formula	system	theory	remark	EB(Ge 3d5/2) + Φ(adsorbate-free surface) − EB(Ge 3d5/2 of Ge bonded to 4 Cl in gas-phase GeCl4) [eV]
Ir(111), with a quarter layer of O in fcc hollows (2×2)	Ge atom (bonded to 4 Cl, and to O of the surface) of intact adsorbed GeCl4, coverage 0.98 per nm²	PBEsol ΔSCF on r²SCAN+rVV10 geometries	not checked against measurements; a 3p hole stands in for the 3d one; at best metastable, as a reacted form is lower	-2.88